Computed values

Cr₂MoAu₁₂ (#87) by PBEsol → magnetic moment per atom 0.52 μB per atom
Pd₃NiAu₂ (#123) by PBEsol → magnetic moment per atom 0.22 μB per atom
Re₂Co₃Zn (#164) by PBEsol (remark: doubtful: this method may have relaxed the cell to another structure than the given one) → magnetic moment per atom 0.40 μB per atom
Fe3Al (I4/mmm) by r2SCAN → magnetic moment per atom 1.74 μB per atom [measured: Fe3Al (Fm-3m): saturation moment per atom = 1.3 μB]
Ni7Ge (P-6m2), +3.6% biaxial strain in the (0001) plane, other dimensions held by r2SCAN → magnetic moment per atom 0.53 μB per atom
Cs₂MnF₄ (#69) by LDA → magnetic moment per atom 0.00 μB per atom
Co₃AgCu₄ (#8), +1.12% shear strain between [100] and [010] by r2SCAN → magnetic moment per atom 0.68 μB per atom
SnVPt₂Se₈ (#10) by GAM → magnetic moment per atom 0.10 μB per atom
PbV₅Ge₆ (#21), on the lattice of PbSi5Ge6 by PBEsol → magnetic moment per atom 0.71 μB per atom
Co₄CuAg (#123) by PBEsol → magnetic moment per atom 1.04 μB per atom
LaCmBr3Cl3 (P-6) by HSE06 → magnetic moment per atom 0.88 μB per atom
NbCo₂Si (#225) by PBEsol → magnetic moment per atom 0.41 μB per atom
Mn₈FeCoZn₂ (#139) by mBEEF (remark: not the ground state; doubtful) → magnetic moment per atom 1.88 μB per atom
BaCoC₂O₆ (#166), spins ferromagnetic by r2SCAN+rVV10 → magnetic moment per atom 0.30 μB per atom
CrP₂Se₆ (#146), +1.5% biaxial strain in the (0001) plane by HSE06 → magnetic moment per atom 0.22 μB per atom
Fe2Co3PdNi2 (Cmmm) by LDA → magnetic moment per atom 1.43 μB per atom